Computed values

Q: What does r²SCAN give for SrYPd4In2 (space group P-6m2)?
A: The resistivity times mean free path along worst axis is 27.3 ×10⁻¹⁶ Ω m².

Task: estimate the HSE result for ZnCr2Se4 (space group Fd-3m).
Answer: theoretical band gap 1.17 eV
Measurements on it find an optical gap of 1.28 eV (spinel, optical measurement).

Q: What does r²SCAN give for La3AgAu3 (space group Imm2)?
A: The resistivity times mean free path along worst axis is 33.6 ×10⁻¹⁶ Ω m².

Q: What does r2SCAN+U give for Cu3Fe2(SeO3)6 (space group P2_1/c)?
A: The largest spin moment within a sphere is 3.98 μB, the mean spin splitting in the top 1 eV of filled states is 0.016 eV, the mean spin splitting in the bottom 1 eV of empty states is 0.003 eV and the best other order less best altermagnet is 1.0 meV per magnetic atom.

Task: estimate the r²SCAN result for Y3Cu4P4O2 (space group I4/mmm).
Answer: nearest neighbours (P–P) 2.23 Å, nearest neighbours (Y–O) 2.23 Å, nearest neighbours (Cu–P) 2.33 Å and nearest neighbours (Y–P) 2.96 Å

Q: What does r²SCAN give for Cu2PaF8 (space group I-42m)?
A: The volume is 12.8 Å³ per atom.

Task: estimate the r2SCAN+rVV10 result for BaHfAs2 (space group R-3m) (remark: metallic, and in good metals electrons carry most of the heat).
Answer: bulk over shear modulus 1.63, longitudinal sound speed 4.21 km/s, transverse sound speed 2.45 km/s, mean sound speed 2.72 km/s, Debye temperature 272 K and minimum lattice thermal conductivity 0.57 W/(m K)

Q: What does r2SCAN+rVV10 give for zinc phosphorus triselenide (Zn2P2Se6) (space group C2/m)?
A: The volume is 23.0 Å³ per atom.

Q: What does r2SCAN+U+rVV10 give for Co3TeO8 (space group C2/c)?
A: The net spin moment (with spin-orbit coupling) is 1.00 μB per formula unit.

Task: estimate the r2SCAN+U result for CsCr(PO4)2 (space group C2/m).
Answer: electrons per atom (filled shells, Cs 5p) 6.0, band centre from the Fermi level (filled shells, Cs 5p) -5.42 eV, electrons per atom (filled shells, Cr 3d) 3.9, band centre from the Fermi level (filled shells, Cr 3d) -3.63 eV, electrons per atom (filled shells, P 3p) 1.0 and band centre from the Fermi level (filled shells, P 3p) -5.07 eV

Q: What does r²SCAN give for Nb2Co2Ir (space group P4/mbm)?
A: The states at the Fermi level per eV per atom of its element (Nb 4d) is 0.42, the states at the Fermi level per eV per atom of its element (Co 3d) is 0.33 and the states at the Fermi level per eV per atom of its element (Ir 5d) is 0.23.

Q: What does r²SCAN give for Ag3Ga3Al2 (space group C2/m)?
A: The wavelength (dip in reflectance) is 600 nm and the reflectance (dip in reflectance) is 70 %.

Q: What does r²SCAN give for CrAu14In (space group Amm2)?
A: The resistivity times mean free path along worst axis is 17.5 ×10⁻¹⁶ Ω m² and the spin polarisation of current is -8 %.

Task: estimate the r2SCAN with spin–orbit coupling result for CaGaAlSe4 (space group P4/nbm).
Answer: valence spin splitting 0.00 meV, valence spin splitting coefficient α 0.00 eV Å, conduction spin splitting 0.00 meV and conduction spin splitting coefficient α 0.00 eV Å

Q: What does r²SCAN give for CsBa2PuO6 (space group P2_1/c)?
A: The energy of formation is -2.72 eV per atom.

Task: estimate the r2SCAN+rVV10 result for Cd3BeTe4 (space group I-42m).
Answer: mean Bader basin volume (Cd) 24.2 Å³, mean Bader basin volume (Be) 3.1 Å³ and mean Bader basin volume (Te) 43.2 Å³

Q: What does r2SCAN+rVV10 give for Y2PCl2 (space group P-3m1)?
A: The interband ε2 (3 eV) is 2.8 and the interband ε2 (5 eV) is 3.2.

Q: What does r²SCAN give for Cs3SrZn2F9 (space group P-3m1)?
A: The energy of formation is -3.08 eV per atom.

Task: estimate the r²SCAN result for Ca3Y2Pt4 (space group P2_1/c).
Answer: mean Bader charge (Ca) 1.33 e, mean Bader charge (Y) 1.74 e and mean Bader charge (Pt) -1.87 e

Task: estimate the r²SCAN result for Mg2IrGe2 (space group P4/mbm).
Answer: reflectance (450 nm) 45 %, reflectance (550 nm) 44 %, reflectance (633 nm) 43 % and reflectance (650 nm) 43 %

Task: estimate the r²SCAN result for MgRh2Ga5 (space group Immm).
Answer: nearest neighbours (Rh–Ga) 2.48 Å and nearest neighbours (Mg–Rh) 2.86 Å

Task: estimate the HSE result for Tl2ZnBr3Cl (space group P2_1/m).
Answer: theoretical least direct gap 4.28 eV, theoretical band gap with spin-orbit coupling 3.82 eV and theoretical least direct gap with spin-orbit coupling 3.88 eV

Q: What does r²SCAN give for Sc2ZrNiAu2Al3 (space group Amm2)?
A: The absorption of a small sphere in water (400 to 700 nm) is 16 μm²/μm³ and the absorption of a small sphere in water (700 to 1350 nm) is 5.3 μm²/μm³.

Task: estimate the r2SCAN shifted to the HSE06 gap result for YbBiO4 (space group P2/c).
Answer: theoretical onset above band gap 0.09 eV, onset of direct absorption at 10 per μm 2.31 eV, direct absorption at 589 nm 2.5 per μm and efficiency of an ideal solar cell 0.5 μm thick by direct absorption 21.3 %

Task: estimate the r²SCAN result for ScCrFe (space group C2/m).
Answer: site moments (Sc) -0.38 μB and site moments (Fe) 2.46 μB

Q: What does r²SCAN give for MgMnCu4Ga2 (space group P4/mmm) (remark: metallic, and in good metals electrons carry most of the heat)?
A: The bulk over shear modulus is 2.80, the longitudinal sound speed is 4.77 km/s, the transverse sound speed is 2.35 km/s, the mean sound speed is 2.64 km/s, the Debye temperature is 331 K and the minimum lattice thermal conductivity is 0.93 W/(m K).

Q: What does r²SCAN give for Ag4Al5 (space group P-1)?
A: The resistivity times mean free path along worst axis is 13.0 ×10⁻¹⁶ Ω m².

Task: estimate the r²SCAN result for Fe7Ir (space group P4/mmm).
Answer: states at the Fermi level per eV per atom of its element (Fe 3d) 0.59 and states at the Fermi level per eV per atom of its element (Ir 5d) 0.40

Q: What does r²SCAN give for Ba3Ag4Al7 (space group C2/m)?
A: The volume is 24.7 Å³ per atom.

Task: estimate the r²SCAN result for Ti8NbBi2 (space group C2/m).
Answer: states at the Fermi level per eV per atom of its element (Ti 3d) 0.50, states at the Fermi level per eV per atom of its element (Nb 4d) 0.32, states at the Fermi level per eV per atom of its element (Bi 6s) 0.009 and states at the Fermi level per eV per atom of its element (Bi 6p) 0.046

Q: What does r2SCAN+rVV10 give for Zr3Te4 (space group C2/m)?
A: The unscreened plasma energy of free electrons is 2.15 eV, the least unscreened plasma energy over polarisations is 1.36 eV, the lowest plasmon is 17.91 eV, the sunlight absorbed by an opaque piece is 58 %, the daylight through a 10 nm film is 45 % and the width of hyperbolic range is 0.00 eV.

Task: estimate the r2SCAN with spin–orbit coupling result for CaMg2Al6O12 (space group P-6).
Answer: valence spin splitting 1 meV and conduction spin splitting 0.00 meV